Simulation summary

## Al3In3PAs5 (No. 146), neutral P-on-Al antisite defect (P_Al) (site 2 of 3), 24-atom host supercell
LDA results
calculated energy of the lowest unoccupied state relative to the highest occupied state: 0.000 eV